Simulation summary

TiN(111)/o-Hf0.5Zr0.5O2/TiN(111) heterostructure with extra O at an areal density of 5.6 nm⁻², interstitial N (1.5 Å outside the electrode's outer plane that the polarization points towards; nearest its centre are N at 0.0 Å, Ti at 2.1 Å and Hf at 2.1 Å) in a stack; PBEsol on r2SCAN geometries (remark: atoms' shifts narrowly missed their lab check; one small model of the interface; the oxide has a head-to-head domain wall; includes a wider rearrangement of the stack); defect-induced O 1s BE shift in the initial-state approximation (one atom, 3.4 Å from the defect center) -0.08 eV
GeO2 on (001)-oriented Ge, interstitial H (charge -1; 2.6 Å into the amorphous GeO2 from the interface; nearest its centre are H at 0.0 Å, O at 1.0 Å and O at 2.3 Å) in a stack; PBEsol on HSE06 geometries (remark: atoms' shifts narrowly missed their lab check; one small model of the interface; atoms move off their sites; the H stays a proton, with its electrons on the stack's own atoms); defect-induced O 1s BE shift in the initial-state approximation (one atom, 1.0 Å from the defect center) -0.33 eV; defect-induced O 1s BE shift in the initial-state approximation (one atom, 2.3 Å from the defect center) 0.13 eV; defect-induced Ge 2p BE shift in the initial-state approximation (one atom, 2.3 Å from the defect center) -0.38 eV; initial-state ΔBE(O 1s) due to the defect (single atom, lower ΔBE of 2 site types 2.8 Å from defect center) 0.01 eV; change in O 1s binding energy on introducing the defect (initial-state model, single atom, higher in value of 2 kinds of site 2.8 Å from the defect centre) 0.11 eV; defect-induced O 1s BE shift in the initial-state approximation (one atom, 3.0 Å from the defect center) -0.35 eV
a-SiO2 on a-InGaZnO4, interstitial O (charge 0; 3.2 Å into the amorphous InGaZnO4 from the interface; nearest its centre are O at 0.0 Å, O at 1.5 Å and In at 2.2 Å) in a stack; PBEsol on HSE06 geometries (remark: atoms' shifts narrowly missed their lab check; one small model of the interface; includes a wider rearrangement of the stack); defect-induced O 1s BE shift in the initial-state approximation (one atom, 1.5 Å from the defect center) 1.45 eV; defect-induced In 3d BE shift in the initial-state approximation (one atom, 2.2 Å from the defect center) -0.05 eV; defect-induced In 3d BE shift in the initial-state approximation (one atom, 2.6 Å from the defect center) -0.34 eV; defect-induced Zn 2p BE shift in the initial-state approximation (one atom, 2.6 Å from the defect center) -0.26 eV; defect-induced Zn 2p BE shift in the initial-state approximation (one atom, 2.7 Å from the defect center) 0.21 eV; defect-induced O 1s BE shift in the initial-state approximation (one atom, 2.8 Å from the defect center) -0.11 eV
HfO2/SiO2/strained-Si0.75Ge0.25(001) stack (Si in-plane lattice parameter), Si dangling bond (backed by two Ge and one Si) with added S (charge -1; 0.2 Å into the Si0.75Ge0.25 from the Si0.75Ge0.25/SiO2 interface at the channel's lower face; nearest its centre are S at 1.1 Å, Si at 1.1 Å and Si at 2.5 Å) in a stack; PBEsol on HSE06 geometries (remark: atoms' shifts narrowly missed their lab check; one small model of the interface; the alloy is an ordered stand-in); defect-induced O 1s BE shift in the initial-state approximation (one atom, 4.1 Å from the defect center) 0.09 eV; defect-induced O 1s BE shift in the initial-state approximation (one atom, 4.2 Å from the defect center) 0.06 eV; defect-induced Si 2p BE shift in the initial-state approximation (one atom, 4.3 Å from the defect center) -0.03 eV; defect-induced Si 2p BE shift in the initial-state approximation (one atom, 4.4 Å from the defect center) 0.01 eV; defect-induced Si 2p BE shift in the initial-state approximation (one atom, 4.5 Å from the defect center) 0.10 eV; defect-induced Si 2p BE shift in the initial-state approximation (one atom, 4.7 Å from the defect center) 0.00 eV
a-HfO2 on a-InGa3Zn2O8, O vacancy (charge +2; 1.1 Å into the amorphous HfO2 from the interface; nearest its centre are O at 1.6 Å, Hf at 2.0 Å and O at 2.0 Å) in a stack; PBEsol on HSE06 geometries (remark: atoms' shifts narrowly missed their lab check; one small model of the interface; includes a wider rearrangement of the stack); defect-induced O 1s BE shift in the initial-state approximation (one atom, 1.6 Å from the defect center) 0.57 eV; defect-induced Hf 4f BE shift in the initial-state approximation (one atom, 2.0 Å from the defect center) 0.43 eV; defect-induced O 1s BE shift in the initial-state approximation (one atom, 2.0 Å from the defect center) 0.73 eV; defect-induced O 1s BE shift in the initial-state approximation (one atom, 2.6 Å from the defect center) 0.61 eV; defect-induced Zn 2p BE shift in the initial-state approximation (one atom, 2.7 Å from the defect center) 0.01 eV; defect-induced O 1s BE shift in the initial-state approximation (one atom, 2.9 Å from the defect center) -0.26 eV
a-HfO2 on monolayer WSe2, O vacancy (charge +2; 4.2 Å into the amorphous HfO2 from the interface; nearest its centre are O at 1.1 Å, O at 1.9 Å and Hf at 2.0 Å) in a stack; PBEsol on HSE06+D3(BJ) geometries (remark: atoms' shifts narrowly missed their lab check; one small model of the interface; atoms move off their sites); initial-state ΔBE(O 1s) due to the defect (single atom, lower ΔBE of 2 site types 3.3 Å from defect center) 0.07 eV; change in O 1s binding energy on introducing the defect (initial-state model, single atom, higher in value of 2 kinds of site 3.3 Å from the defect centre) 0.57 eV; defect-induced O 1s BE shift in the initial-state approximation (one atom, 3.4 Å from the defect center) 0.36 eV; defect-induced O 1s BE shift in the initial-state approximation (one atom, 3.6 Å from the defect center) 0.74 eV; defect-induced Hf 4f BE shift in the initial-state approximation (one atom, 3.7 Å from the defect center) 0.18 eV
HfO2 on (001)-oriented Ge, Ge dangling bond (backed by three Ge) (charge -1; 0.2 Å into the Ge from the interface; nearest its centre are Ge at 0.0 Å, Ge at 2.5 Å and Ge at 2.5 Å) in a stack; PBEsol on HSE06 geometries (remark: atoms' shifts narrowly missed their lab check; one small model of the interface); initial-state ΔBE(O 1s) due to the defect (single atom, lower ΔBE of 2 site types 3.8 Å from defect center) -0.17 eV; change in O 1s binding energy on introducing the defect (initial-state model, single atom, higher in value of 2 kinds of site 3.8 Å from the defect centre) -0.08 eV; defect-induced Hf 4f BE shift in the initial-state approximation (one atom, 3.8 Å from the defect center) -0.02 eV; defect-induced O 1s BE shift in the initial-state approximation (one atom, 3.9 Å from the defect center) -0.07 eV; defect-induced ΔE_B(O 1s) (initial state, averaged over 2 atoms 4.0 Å from the defect center) -0.09 eV; defect-induced Ge 2p BE shift in the initial-state approximation (one atom, 4.0 Å from the defect center) -0.23 eV
SiO2 on 4H-SiC(1-100), interstitial C (charge 0; 0.9 Å into the 4H-SiC from the interface; nearest its centre are C at 0.0 Å, C at 1.4 Å and C at 1.5 Å) in a stack; PBEsol on HSE06 geometries (remark: atoms' shifts narrowly missed their lab check; one small model of the interface; includes a wider rearrangement of the stack; atoms move off their sites); defect-induced O 1s BE shift in the initial-state approximation (one atom, 2.6 Å from the defect center) -0.42 eV; defect-induced Si 2p BE shift in the initial-state approximation (one atom, 2.8 Å from the defect center) 0.25 eV; defect-induced Si 2p BE shift in the initial-state approximation (one atom, 2.9 Å from the defect center) 0.05 eV; defect-induced Si 2p BE shift in the initial-state approximation (one atom, 3.0 Å from the defect center) 0.07 eV; defect-induced C 1s BE shift in the initial-state approximation (one atom, 3.0 Å from the defect center) -0.04 eV; initial-state ΔBE(Si 2p) due to the defect (single atom, lower ΔBE of 2 site types 3.1 Å from defect center) 0.12 eV
amorphous Al2O3 on amorphous InGaZnO4, O vacancy with 2 N in place of 2 O beside it (charge +2; 0.6 Å into the amorphous Al2O3 from the interface; nearest its centre are N at 0.5 Å, N at 1.1 Å and Al at 1.8 Å) in a stack; PBEsol on HSE06 geometries (remark: atoms' shifts narrowly missed their lab check; one small model of the interface; includes a wider rearrangement of the stack; an unsure alignment; atoms move off their sites); defect-induced O 1s BE shift in the initial-state approximation (one atom, 4.2 Å from the defect center) 0.68 eV
amorphous HfO2 on amorphous In3GaZn2O8, O vacancy with added 2 H (charge +4; 0.7 Å into the amorphous HfO2 from the interface; nearest its centre are O at 0.4 Å, H at 0.7 Å and Zn at 2.0 Å) in a stack; PBEsol on HSE06 geometries (remark: atoms' shifts narrowly missed their lab check; one small model of the interface; includes a wider rearrangement of the stack; the passivant doesn't stay bonded at the defect); initial-state ΔBE(O 1s) due to the defect (single atom, lower ΔBE of 2 site types 2.7 Å from defect center) 0.45 eV; change in O 1s binding energy on introducing the defect (initial-state model, single atom, higher in value of 2 kinds of site 2.7 Å from the defect centre) 0.73 eV; defect-induced O 1s BE shift in the initial-state approximation (one atom, 2.9 Å from the defect center) 0.37 eV; defect-induced O 1s BE shift in the initial-state approximation (one atom, 3.0 Å from the defect center) 1.36 eV; defect-induced Hf 4f BE shift in the initial-state approximation (one atom, 3.4 Å from the defect center) 0.54 eV; defect-induced In 3d BE shift in the initial-state approximation (one atom, 3.5 Å from the defect center) 0.60 eV
amorphous Al2O3 on cubic bixbyite In2O3(001), O vacancy with 2 N in place of 2 O beside it (charge +4; 0.9 Å into the amorphous Al2O3 from the interface; nearest its centre are N at 0.9 Å, N at 1.1 Å and In at 2.3 Å) in a stack; PBEsol on HSE06 geometries (remark: atoms' shifts narrowly missed their lab check; one small model of the interface; includes a wider rearrangement of the stack; atoms move off their sites); defect-induced O 1s BE shift in the initial-state approximation (one atom, 4.1 Å from the defect center) 1.02 eV; defect-induced O 1s BE shift in the initial-state approximation (one atom, 4.5 Å from the defect center) 0.91 eV
TiN(001)/m-HfO2(010)/TiN(001) stack, interstitial H (4.2 Å into the monoclinic HfO2(010) from the electrode's outer plane; nearest its centre are H at 0.0 Å, Hf at 2.0 Å and Hf at 2.0 Å) in a stack; PBEsol on r2SCAN geometries (remark: atoms' shifts narrowly missed their lab check; one small model of the interface; the stack has a lower, rebuilt form; includes a wider rearrangement of the stack; atoms move off their sites); initial-state ΔBE(O 1s) due to the defect (single atom, lower ΔBE of 2 site types 2.7 Å from defect center) -0.33 eV; change in O 1s binding energy on introducing the defect (initial-state model, single atom, higher in value of 2 kinds of site 2.7 Å from the defect centre) -0.12 eV; defect-induced O 1s BE shift in the initial-state approximation (one atom, 2.8 Å from the defect center) -0.03 eV; defect-induced O 1s BE shift in the initial-state approximation (one atom, 3.3 Å from the defect center) -0.09 eV; defect-induced O 1s BE shift in the initial-state approximation (one atom, 3.4 Å from the defect center) -0.08 eV; defect-induced O 1s BE shift in the initial-state approximation (one atom, 3.5 Å from the defect center) -0.04 eV
amorphous Al2O3 between W(110) electrodes with 6.2 more O per nm², interstitial O (1.3 Å outside the electrode's outer plane; nearest its centre are O at 0.0 Å, Al at 1.8 Å and W at 2.0 Å) in a stack; PBEsol on r2SCAN geometries (remark: atoms' shifts narrowly missed their lab check; one small model of the interface; the stack has a lower, rebuilt form); defect-induced O 1s BE shift in the initial-state approximation (one atom, 3.5 Å from the defect center) 0.16 eV; defect-induced W 4f BE shift in the initial-state approximation (one atom, 3.5 Å from the defect center) -0.03 eV; defect-induced W 4f BE shift in the initial-state approximation (one atom, 3.6 Å from the defect center) 0.06 eV; defect-induced Al 2p BE shift in the initial-state approximation (one atom, 3.8 Å from the defect center) -0.02 eV
amorphous HfO2 on amorphous InGaZn4O7, O vacancy (charge +2; 0.6 Å into the amorphous InGaZn4O7 from the interface; nearest its centre are O at 2.0 Å, O at 2.3 Å and Hf at 2.4 Å) in a stack; PBEsol on HSE06 geometries (remark: atoms' shifts narrowly missed their lab check; one small model of the interface; includes a wider rearrangement of the stack); defect-induced O 1s BE shift in the initial-state approximation (one atom, 2.0 Å from the defect center) 0.34 eV; defect-induced O 1s BE shift in the initial-state approximation (one atom, 2.3 Å from the defect center) -0.19 eV; defect-induced Hf 4f BE shift in the initial-state approximation (one atom, 2.4 Å from the defect center) 0.37 eV; defect-induced Zn 2p BE shift in the initial-state approximation (one atom, 2.6 Å from the defect center) 0.16 eV; defect-induced Zn 2p BE shift in the initial-state approximation (one atom, 2.7 Å from the defect center) 0.03 eV; defect-induced O 1s BE shift in the initial-state approximation (one atom, 2.7 Å from the defect center) 0.12 eV
orthorhombic Hf0.5Zr0.5O2(100) film on an amorphous SiO2 substrate, O vacancy with added 2 H (charge +4; 0.4 Å into the amorphous SiO2 from the interface; nearest its centre are O at 0.6 Å, H at 1.2 Å and Si at 1.2 Å) in a stack; PBEsol on HSE06 geometries (remark: atoms' shifts narrowly missed their lab check; one small model of the interface; the alloy is an ordered stand-in; the passivant doesn't stay bonded at the defect); defect-induced O 1s BE shift in the initial-state approximation (one atom, 2.8 Å from the defect center) 0.88 eV; defect-induced O 1s BE shift in the initial-state approximation (one atom, 3.3 Å from the defect center) 0.74 eV; defect-induced Zr 3d BE shift in the initial-state approximation (one atom, 3.4 Å from the defect center) 1.04 eV; initial-state ΔBE(O 1s) due to the defect (single atom, lower ΔBE of 2 site types 4.4 Å from defect center) 0.91 eV; change in O 1s binding energy on introducing the defect (initial-state model, single atom, higher in value of 2 kinds of site 4.4 Å from the defect centre) 1.28 eV; defect-induced O 1s BE shift in the initial-state approximation (one atom, 4.6 Å from the defect center) 1.93 eV
monoclinic HfO2(001) film on an amorphous SiO2 substrate, O vacancy (charge 0; 0.6 Å into the amorphous SiO2 from the interface; nearest its centre are Si at 1.3 Å, Hf at 1.9 Å and O at 2.1 Å) in a stack; PBEsol on HSE06 geometries (remark: atoms' shifts narrowly missed their lab check; one small model of the interface); initial-state ΔBE(O 1s) due to the defect (single atom, lower ΔBE of 2 site types 2.8 Å from defect center) -0.10 eV; average initial-state O 1s BE shift due to the defect for the 2 atoms in the higher-valued of 2 groups 2.8 Å from its center 0.15 eV; defect-induced Si 2p BE shift in the initial-state approximation (one atom, 3.1 Å from the defect center) 0.06 eV; defect-induced O 1s BE shift in the initial-state approximation (one atom, 3.6 Å from the defect center) 0.05 eV; defect-induced Hf 4f BE shift in the initial-state approximation (one atom, 3.6 Å from the defect center) -0.13 eV; defect-induced Si 2p BE shift in the initial-state approximation (one atom, 3.7 Å from the defect center) -0.05 eV